1. InCl [Cmcm], gap: HSE06, wavelength: 450, thickness: 500: r2SCAN+rVV10 with independent particles and HSE06's gap, at long wavelengths n(0) (IPA) 2.53, long-wavelength birefringence in the independent-particle approximation 0.281
2. CsPbBiF6 [P-1], gap: HSE06, wavelength: 589, thickness: 500: r2SCAN with independent particles and HSE06's gap, at long wavelengths n(0) (IPA) 1.68, long-wavelength birefringence in the independent-particle approximation 0.010
3. CaLi3N3V [C2/m], gap: HSE06, wavelength: 589, thickness: 500: r2SCAN+rVV10 with independent particles and HSE06's gap, at long wavelengths n(0) (IPA) 2.59, long-wavelength birefringence in the independent-particle approximation 0.347
4. S3SnZr [Pnma], gap: HSE06, wavelength: 589, thickness: 500: r2SCAN+rVV10 with independent particles and HSE06's gap, at long wavelengths n(0) (IPA) 2.96, long-wavelength birefringence in the independent-particle approximation 0.058
5. Hg2P2Se6 [C2/c], gap: HSE06, wavelength: 589, thickness: 500: r2SCAN+rVV10 with independent particles and HSE06's gap, at long wavelengths n(0) (IPA) 2.91, long-wavelength birefringence in the independent-particle approximation 0.456
6. rhombohedral Sb2Te3, gap: HSE06, wavelength: 589, thickness: 500: r2SCAN+D4 with independent particles and HSE06's gap, at long wavelengths n(0) (IPA) 6.03, long-wavelength birefringence in the independent-particle approximation 0.598 [expt.: refractive index 9 (trigonal)]
7. Ca2CdS4Sn [Pmm2], gap: HSE06, wavelength: 589, thickness: 500: r2SCAN with independent particles and HSE06's gap, at long wavelengths n(0) (IPA) 2.89, long-wavelength birefringence in the independent-particle approximation 0.066
8. LiNdS2 [Pm], gap: HSE06, wavelength: 589, thickness: 500: PBE with independent particles and HSE06's gap, at long wavelengths n(0) (IPA) 2.49, long-wavelength birefringence in the independent-particle approximation 0.101
9. CoLi2O4Si [I-42m], gap: HSE06, wavelength: 589, thickness: 500: r2SCAN+U with independent particles and HSE06's gap, at long wavelengths n(0) (IPA) 1.70, long-wavelength birefringence in the independent-particle approximation 0.032
10. scheelite SrWO4 [I41/a], gap: HSE06, wavelength: 589, thickness: 500: r2SCAN with independent particles and HSE06's gap, at long wavelengths n(0) (IPA) 1.91, long-wavelength birefringence in the independent-particle approximation 0.031 [expt.: refractive index 1.8719 (at 589 nm, along c)]
11. CaSiSr [Pnma], gap: HSE06, wavelength: 589, thickness: 500: r2SCAN with independent particles and HSE06's gap, at long wavelengths n(0) (IPA) 3.51, long-wavelength birefringence in the independent-particle approximation 0.015
12. KLiO7S2 [P1], gap: HSE06, wavelength: 589, thickness: 500: r2SCAN with independent particles and HSE06's gap, at long wavelengths n(0) (IPA) 1.51, long-wavelength birefringence in the independent-particle approximation 0.010